First-principles data

compound & space group & system & theory & electronic density of states near the Fermi level (within about 0.4 eV) [states/eV per atom] \\
\hline
ordered Si$_{0.5}$Ge$_{0.25}$Sn$_{0.25}$ & P3m1 & - & optB88-vdW & 0.078 \\
ordered Hf$_{0.6}$Zr$_{0.4}$N & Immm & - & MS2 & 0.300 \\
rhombohedral lanthanum cobalt oxide & - & - & r2SCAN & 0.107 \\
LuAg & Pm$\bar{3}$m & gallium-on-silver substitution, 1 in 16 & PBE & 0.608 \\